Simulation summary

| formula | space group | case | theory | density of states within about 0.4 eV of the Fermi level [states/eV per atom] |
|---|---|---|---|---|
| Mg<sub>3</sub>YZn<sub>3</sub> | P6<sub>3</sub>/m, hexagonal | neutral Mg antisite on the Y site (Mg<sub>Y</sub>), periodic cell with 28 atoms | HISS | 0.323 |